Calculations on B2S3 (space group Cmc21) with HSE06+D3 yield a theoretical min. direct gap of 1.34 eV, a density ρ of 2.69 g cm⁻³ and a formation energy ΔEcp relative to the most competing phases of 112 meV per atom. When B2S3 (monoclinic, P21/c) is measured, the density is 1.93 g/cm³.

Calculations on the triclinic TlCu3In6SiTe13 (110) surface (space group P1) with r2SCAN+rVV10 yield an E_surf of 0.5 J/m2.

With HSE06 hybrid DFT, we obtain for tetragonal mercury tantalum oxide (HgTaO3) (space group I4122) a theoretical VBM–CBM gap of 4.4 eV.

With r2SCAN meta-GGA, we obtain for Sc3VB8 (space group P6/mmm) (remark: the magnetic order is undecided) a net spin moment of 0.0 μB/atom.

With HSEsol, we obtain for hexagonal indium aluminum telluride (InAlTe2) (space group P63mc) a theoretical VBM–CBM gap of 1.3 eV.

Calculations on orthorhombic Sc3ON (space group Fddd) (spin-orbit: if heavy) with r2SCAN meta-GGA yield a phonon-limited resistivity at room temperature along the most conductive direction (r2SCAN, with any spin-orbit correction) of 31.65 micro-ohm cm, a resistivity along the most resistive direction divided by that along the least resistive (r²SCAN, any spin-orbit correction included) of 2.02, a ρph(77 K) from Ziman's formula (r2SCAN, with any SOC correction) of 2.35 micro-ohm cm, a relative increase in electron-phonon resistivity with temperature at room temperature in r²SCAN (spin-orbit correction included, if any) of 0.452 % per K, a τ_Drude (300 K, r2SCAN, SOC-corrected where applicable) of 17.3 fs and an unscreened plasma frequency (r2SCAN, spin-orbit corrected where applicable) of 2.59 eV.

With r2SCAN meta-GGA, we obtain for orthorhombic iron telluride (Fe3Te) (space group Pmmn) a modulus of rigidity (G) of 23 GPa and a tensile modulus of 58 GPa.

Calculations on tetragonal BiCd2BF4 (space group I-42d) with HSE06 hybrid DFT yield a theoretical VBM–CBM gap of 1.6 eV.

With HSE06 with spin-orbit coupling where it matters, averaged at 300 K, over all directions, we obtain for rhombohedral GeSbTe3 (space group R-3) (carriers: both) an average hole effective mass (HSE06) of 0.58 m_0.

With r2SCAN meta-GGA, we obtain for trigonal scandium zirconium carbide (ScZr2C3) (space group P-3m1) a heat of formation of -0.7 eV atom⁻¹.

Calculations on the monoclinic NaCa2Y2AsS4 (31-2) surface (space group C2/m) with r2SCAN+rVV10 yield an ionisation energy of 4.2 eV.

With Boltzmann transport at a constant relaxation time (r2SCAN's bands fitted to HSE06's, with spin-orbit coupling), we obtain for alpha-MoSi2 (space group I4/mmm) a Fermi surface complexity factor at 600 K for a hole concentration of 10²⁰ cm⁻³ of 1.7.

Calculations on monoclinic TaCu3Po4 (space group Pc) with HSE06 hybrid DFT yield a theoretical VBM–CBM gap of 0.0 eV.

Calculations on rhombohedral barium lutetium indium oxide (Ba3Lu2In2O9) (space group R3) with r2SCAN meta-GGA yield a density ρ of 7.49 g cm⁻³, a formation energy ΔEcp relative to the most competing phases of -4 meV per atom and an energy of cohesion of 5.70 eV atom⁻¹.

With r2SCAN meta-GGA, we obtain for the (10-14) surface of Sc2AsTe (space group R-3m) an E_surf of 0.8 J/m2.

Calculations on CaRu2O6 (space group P-31m) with r2SCAN meta-GGA yield a MFP below which phonons contribute 50% of κ_lat at room temperature (r²SCAN, BTE) of 22.9 nm, a proportion of heat-carrying phonon scattering due to four-phonon interactions in an r2SCAN BTE calculation at room temperature of 5.1 % and a phonon thermal conductivity divided by linear expansion coefficient at room temperature from r2SCAN of 1.32 MW/m.

With r2SCAN meta-GGA, we obtain for CuGe2 (space group Fm-3m) a spin polarization P of the electric current (P < 0 for minority spin) of 0.00 %, a ħω_p (minimum over directions) of 9.19 eV, a plasma frequency maximized over polarization directions of 9.19 eV, a ρλ of 7.3 10⁻¹⁶ Ω m², a product of bulk resistivity and mean free path along the most favourable axis of 7.3 10⁻¹⁶ Ω m² and a ρ × λ (worst-case axis) of 7.3 10⁻¹⁶ Ω m².

With r2SCAN meta-GGA, we obtain for the (001) surface plane of monoclinic uranium iron carbide (U2Fe2C3) (space group C2/m) an E_surf of 1.9 J/m2.

With HSE06 hybrid DFT, we obtain for Na2AuP (space group Cmcm) a heat of formation of -0.5 eV atom⁻¹.

With HSE06 hybrid DFT, we obtain for LaCrS3 (space group Pnma) a theoretical VBM–CBM gap of 1.3 eV.

With r2SCAN meta-GGA, we obtain for cubic tantalum cobalt antimonide (Ta6CoSb) (space group Pm-3) a B0 of 201 GPa.

Calculations on Cu2SiSe2S (space group Cmc21) with r2SCAN meta-GGA yield a r2SCAN-BTE phonon thermal conductivity at room temperature, maximised over all directions of 4.67 W/mK.

Calculations on Cd4Se3S (space group P63mc) with r2SCAN meta-GGA yield a density ρ of 5.33 g cm⁻³, a formation energy ΔEcp relative to the most competing phases of 3 meV per atom and an energy of cohesion of 2.63 eV atom⁻¹.

With Boltzmann equation in r2SCAN+U, we obtain for cubic V2SiO4 (space group Fd-3m) (temperature: 300) a mean fractional linewidth ⟨Γ/ω⟩ at room temperature from the r2SCAN+U phonon Boltzmann equation of 0.62 % and a relative contribution of phonon coherences to the lattice thermal conductivity at room temperature (BTE, r2SCAN+U) of 1.26 %.